Calculated properties

PBE gives a sheet of tungsten(IV) sulfide (WS₂) (bilayer, 180° twist, S above a hollow site) an E_vac − E_CBM of 3.66 eV.
PBE+D3(BJ) predicts that a sheet of InGaSe₂ (bilayer, 180° twist, Se on top of Ga) (remark: doubtful) has an E_vac − E_CBM of 4.34 eV.
PBE+D3 predicts that a sheet of indium(II) sulfide (InS) has an E_vac − E_CBM of 4.55 eV.
PBE predicts that a sheet of WSSe (bilayer, 180° twist, S on top of Se) (remark: doubtful) has an E_vac − E_CBM of 3.22 eV.